DFT results

| crystal | symmetry | theory | result |
|---|---|---|---|
| Zr3ZnS | Cmcm | r2SCAN | colour CIELAB (L*) 76; colour CIELAB (a*) 0.00; colour CIELAB (b*) 3; colour CIELAB (C*) 3 |
| NdNiSn | Pnma, #62 | r2SCAN | field gradient Vzz (Ni) -1.94 ×10²¹ V/m²; field gradient's asymmetry (Ni) 0.60; quadrupole coupling size (Ni) 7.59 MHz; highest NQR line (Ni) 4.02 MHz; field gradient Vzz (Sn) 6.33 ×10²¹ V/m²; field gradient's asymmetry (Sn) 0.32 |
| CuAu5 | P4/mmm | r2SCAN | formation energy -0.02 eV per atom |
| RbGeB3O7 | Pna21 | r2SCAN | shear modulus 22.9 GPa; Young's modulus 56.1 GPa; Poisson ratio 0.22; density 3.23 g/cm³; hydrostatic bulk modulus 30.7 GPa; universal anisotropy index 1.9 |
| Y2CuAgSn2 | Pm, #6 | r2SCAN | resistivity times mean free path along worst axis 104 ×10⁻¹⁶ Ω m² |
| La2Rh3ZnSi4 | P-4m2, #115 | r2SCAN | quadrupole coupling size (Zn) 4.34 MHz; highest NQR line (Zn) 1.30 MHz |
| KNaCoBr4 | P21/m, #11 | r2SCAN+U+rVV10 | Curie Weiss temperature -5.7 K |
| Zr2AlN | P63/mmc, #194 | r2SCAN | quadrupole coupling size (Al) 17.4 MHz; highest NQR line (Al) 5.21 MHz; field gradient Vzz (N) -0.14 ×10²¹ V/m²; field gradient's asymmetry (N) 0.00; quadrupole coupling size (N) 0.067 MHz; highest NQR line (N) 0.050 MHz |
| Bi4VTe7 | P-3m1, #164 | r2SCAN+rVV10 | shear modulus 19.7 GPa; Young's modulus 48.9 GPa; Poisson ratio 0.24; density 7.46 g/cm³; hydrostatic bulk modulus 29.6 GPa; universal anisotropy index 1.4 |
| RbK2AgO2 | Pnnm | r2SCAN | shear modulus 11.3 GPa; Young's modulus 29.3 GPa; Poisson ratio 0.30; density 3.60 g/cm³; hydrostatic bulk modulus 23.8 GPa; universal anisotropy index 3.3 |
| La3RuTe2 | I4/mmm, #139 | r2SCAN+rVV10 | electrons per atom (filled shells, La 5d) 2.0; band centre from the Fermi level (filled shells, La 5d) -2.56 eV; electrons per atom (filled shells, La 4f) 0.2; band centre from the Fermi level (filled shells, La 4f) -1.99 eV; electrons per atom (filled shells, Ru 4d) 7.4; band centre from the Fermi level (filled shells, Ru 4d) -1.90 eV |
| TaNiAu | C2/m | r2SCAN | electrons per atom (filled shells, Ta 5d) 4.1; band centre from the Fermi level (filled shells, Ta 5d) -3.03 eV; electrons per atom (filled shells, Ni 3d) 8.8; band centre from the Fermi level (filled shells, Ni 3d) -2.36 eV; electrons per atom (filled shells, Au 5d) 9.5; band centre from the Fermi level (filled shells, Au 5d) -5.71 eV |
| C14H16F3NO2 | P-1, #2 | HSE06 | computed least direct gap 5.42 eV; computed band gap with spin-orbit coupling 5.34 eV |
| PaZrMoO6 | P-31c, #163 | r2SCAN+U | volume 13.2 Å³ per atom |
| Ag3BiF6 | P21/c, #14 | r2SCAN | computed least direct gap with spin-orbit coupling 2.81 eV |
| NbSe2Br2 | C2/m, #12 | HSE06 | computed band gap 1.73 eV |
| WMo3Te2Se2S4 | P3m1, #156 | r2SCAN+rVV10 | states at the Fermi level per eV per atom of its element (W 5d) 0.001; states at the Fermi level per eV per atom of its element (Mo 4d) 0.087; states at the Fermi level per eV per atom of its element (Te 5s) 0.00; states at the Fermi level per eV per atom of its element (Te 5p) 0.19; states at the Fermi level per eV per atom of its element (Se 4p) 0.00; states at the Fermi level per eV per atom of its element (S 3p) 0.007 |
| Ca2CuUS5 | Cmc21, #36 | r2SCAN | mean Bader charge (Ca) 1.54 e; mean Bader charge (Cu) 0.50 e; mean Bader charge (U) 2.15 e; mean Bader charge (S) -1.15 e |
| In3AsSe6 | P-1 | r2SCAN+SOC | r2SCAN gap with the coupling 1.06 eV |
| Rh2MnIn | Fm-3m | r2SCAN | largest spin moment within a sphere 4.03 μB |
| Sc2HgTl | Fm-3m | r2SCAN | absorption of a small sphere in water (400 to 700 nm) 16 μm²/μm³; absorption of a small sphere in water (700 to 1350 nm) 6.2 μm²/μm³ |
| Mg4CuZn | I422, #97 | r2SCAN | unscreened plasma energy of free electrons 6.76 eV; least unscreened plasma energy over polarisations 6.48 eV; lowest plasmon 11.53 eV; plasmonic quality −ε1/ε2 at 633 nm 2.1; sunlight absorbed by an opaque piece 15 %; daylight through a 10 nm film 24 % |
| Ba2Sr2Cu | P4/mmm | r2SCAN | mean Bader charge (Ba) 0.46 e; mean Bader charge (Sr) 0.60 e; mean Bader charge (Cu) -2.11 e |
| Ni5Pt7 | Cmmm | r2SCAN | states at the Fermi level 0.98 per eV per atom |